Formula; Symmetry; Theory; Phonon contribution to the entropy (T = 50 K) [J/(mol K)]
MnAsO4·H2O; C2/c, #15; r2SCAN+U; 7.2
LiVP2O7; P21; r2SCAN+U; 7
FeSi-type RuSi; P213; DFT-r2SCAN; 1.6
NH4BAsO4F; Cc, #9; r2SCAN+rVV10; 10
LiO3; Imm2, #44; DFT-r2SCAN; 4.0